Q: What does r2SCAN+rVV10 give for MoTeS (R3m)?
A: The avg. Bader charge (Mo) is 1.00 e, the avg. Bader charge (Te) is -0.23 e and the avg. Bader charge (S) is -0.76 e.

Task: estimate the r2SCAN+U result for Rb2KUBr8 (P2/m).
Answer: abs(m_spin) on U (SOC) 1.16 Bohr magnetons and net spin moment with SOC 0.94 μB per formula unit